- AgGeSb2 in P21/m: r²SCAN+rVV10 volume 26 Å³ per atom
- Co4Mo3MgGe4 in P-43m: r²SCAN+rVV10 volume 15 Å³ per atom
- Y2NbS5 in Pnma: r²SCAN+rVV10 volume 20 Å³ per atom
- BeHgCu2O5 in Cmcm: r²SCAN+rVV10 volume 11 Å³ per atom
- Tl2PoTe3 in C2/m: DFT (r2SCAN) volume 36 Å³ per atom
- Mo2Ba3As4 in Cmmm: DFT (r2SCAN) volume 29 Å³ per atom
- NbSn2Te6 in Pc: r²SCAN+rVV10 volume 31 Å³ per atom
- Zr3S in Cm: DFT (r2SCAN) volume 20 Å³ per atom